DFT results

- BaZn2P2 (P-3m1): hybrid DFT (HSE06) wavenumber of the most intense Raman band calculated with HSE06 83 cm⁻¹, HSE06 Raman efficiency of the most intense line above 50 cm⁻¹ 2091.9 10⁻⁹ per cm and steradian, HSE06 Raman efficiency summed over all non-longitudinal modes above 50 cm⁻¹ 3312.5 10⁻⁹ per cm and steradian, area of the most intense Raman band as a percentage of the total spectral area (HSE06) 63 %, HSE06 maximum zone-center phonon frequency without the non-analytical term correction 299 cm⁻¹
- NiSnO3 (R3c): hybrid DFT (HSE06) wavenumber of the most intense Raman band calculated with HSE06 448 cm⁻¹, HSE06 Raman efficiency of the most intense line above 50 cm⁻¹ 72.1 10⁻⁹ per cm and steradian, HSE06 Raman efficiency summed over all non-longitudinal modes above 50 cm⁻¹ 201.3 10⁻⁹ per cm and steradian, area of the most intense Raman band as a percentage of the total spectral area (HSE06) 36 %, HSE06 maximum zone-center phonon frequency without the non-analytical term correction 708 cm⁻¹
- Ba1 F6 Ir1 Li1 (F4̄3m): hybrid DFT (HSE06) (remark: with a line 98% as strong at 588 cm⁻¹) wavenumber of the most intense Raman band calculated with HSE06 91 cm⁻¹
- Ca1 H1 Mn1 N1 (P2₁/m): hybrid DFT (HSE06) wavenumber of the most intense Raman band calculated with HSE06 436 cm⁻¹, HSE06 Raman efficiency of the most intense line above 50 cm⁻¹ 4301.5 10⁻⁹ per cm and steradian, HSE06 Raman efficiency summed over all non-longitudinal modes above 50 cm⁻¹ 5523.3 10⁻⁹ per cm and steradian, area of the most intense Raman band as a percentage of the total spectral area (HSE06) 78 %, HSE06 maximum zone-center phonon frequency without the non-analytical term correction 1187 cm⁻¹
- In1 S3 Sb1 (R3m): HSE06+D3 (remark: with a line 70% as strong at 114 cm⁻¹) wavenumber of the most intense Raman band calculated with HSE06 310 cm⁻¹
- F3 H1 Mn2 (P2/m): hybrid DFT (HSE06) wavenumber of the most intense Raman band calculated with HSE06 1267 cm⁻¹, HSE06 Raman efficiency of the most intense line above 50 cm⁻¹ 29.2 10⁻⁹ per cm and steradian, HSE06 Raman efficiency summed over all non-longitudinal modes above 50 cm⁻¹ 79.2 10⁻⁹ per cm and steradian, area of the most intense Raman band as a percentage of the total spectral area (HSE06) 37 %, HSE06 maximum zone-center phonon frequency without the non-analytical term correction 1267 cm⁻¹
- orthorhombic perovskite strontium hafnate (Pnma): hybrid DFT (HSE06) (remark: with a line 99% as strong at 421 cm⁻¹) wavenumber of the most intense Raman band calculated with HSE06 142 cm⁻¹
- Br3 Li1 Mg1 (R3̄): hybrid DFT (HSE06) wavenumber of the most intense Raman band calculated with HSE06 130 cm⁻¹, HSE06 Raman efficiency of the most intense line above 50 cm⁻¹ 54.6 10⁻⁹ per cm and steradian, HSE06 Raman efficiency summed over all non-longitudinal modes above 50 cm⁻¹ 98.2 10⁻⁹ per cm and steradian, area of the most intense Raman band as a percentage of the total spectral area (HSE06) 56 %, HSE06 maximum zone-center phonon frequency without the non-analytical term correction 297 cm⁻¹